Compound; Space group; System; Theory; Remark; Result; measured
Ir; #225; cleavage fracture along a (100) sheet of H_i defects, H sheet density 27.08 nm⁻² (2 per primitive in-plane cell), no net charge, cleaved between atomic layers 1.92 Å apart, then relaxed with H on the surface; r2SCAN meta-GGA; -; workfunction (of the face with H) 5.6 eV; -
TiN; #225; (332) surface, bulk-terminated steps on Ti-terminated (111) terraces, most stable edge termination in PBEsol at chemical potentials midway between the elemental limits, lowest-coordinated atom Ti (CN = 3), N excess of 0.67 per step period versus bulk plus terraces; r2SCAN+rVV10 on rescaled PBEsol geometries; "not checked against measurements; run without spin, though a magnetic state lies lower"; workfunction 4.5 eV; TiN (Fm-3m): work function 4.7 eV
Pt; Fm-3m; (223) surface, unreconstructed, vicinal to (111); RPBE on rescaled PBEsol geometries; not checked against measurements; workfunction 5.5 eV; Pt (fcc (A1), Fm-3m): work function 5.3 eV (thermionic)
Sc; #194; (0001) surface, slab thickness 15.6 Å, relaxed 1×1 surface cell, interlayer spacing at the cut 2.59 Å; r2SCAN meta-GGA; a lower, probably false magnetic state was set aside; workfunction 3.6 eV; Sc (hcp, P63/mmc): work function 3.5 eV
Co; #194; brittle cleavage along a (0001) sheet of Hf solutes occupying Co lattice sites, Γ_Hf = 4.78 nm⁻² (1 per 4 primitive 2D cells), cell charge q = 0, cut between atomic planes spaced by 1.98 Å, post-cleavage state with Hf on the geometry-optimized surface; DFT (PBEsol); -; workfunction (of the face with Hf) 3.9 eV; -
CoSi2; Fm-3m; cleavage through a sheet of Mn on Co sites in the (111) plane, fluorite-type structure, 2.05 Mn per nm² or 1 per 4 primitive cells of the plane, neutral cell, cut between atomic planes 1.53 Å apart, with Si outermost on both sides, with Mn on the relaxed surface after cleaving; r2SCAN meta-GGA; -; workfunction (of the face with Mn) 5.0 eV; -